Calculated properties

- hexagonal dimanganese nitride (P6₃/mmc): GGA-PBEsol heat of formation -0.5 eV per atom
- tetragonal ordered Cd₀.₂₅Mg₀.₂₅Zn₀.₅Te (I4̄): r²SCAN heat of formation -0.7 eV per atom